1. H$_2$ on Rh(111) with 7.0 preadsorbed Cl atoms per nm², in-plane cell area 1.01 nm²: optB88-vdW//rev-vdW-DF2 (remark: a rough estimate, and no saddle) barrier to passage of the molecule through the surface layer, measured from the gas phase 0.21 eV
2. Al(CH3CH(CH2)CH3)3 adsorbed on Al/Ni-terminated NiAl(110) precovered with 3.0 (Cp) per nm², 1.64 nm² cell: optB88-vdW//rev-vdW-DF2 (remark: a rough estimate, and no saddle; the path's top lies elsewhere) barrier to passage of the molecule through the surface layer, measured from the gas phase 0.48 eV
3. Ru(C2H5)Cp(CO)2 adsorbed on Ru(0001) precovered with 10.1 O per nm², in-plane cell area 1.59 nm²: r2SCAN+rVV10//rev-vdW-DF2 (remark: a rough estimate, and no saddle; the path's top lies elsewhere) barrier to passage of the molecule through the surface layer, measured from the gas phase 0.13 eV
4. SiH$_2$Cl$_2$_ad on the CoSi(100) facet terminated by both Co and Si and already bearing Cl adatoms at an areal density of 8.5 nm⁻², in-plane cell area 1.17 nm²: rev-vdW-DF2 (remark: a rough estimate, and no saddle) barrier to passage of the molecule through the surface layer, measured from the gas phase 0.75 eV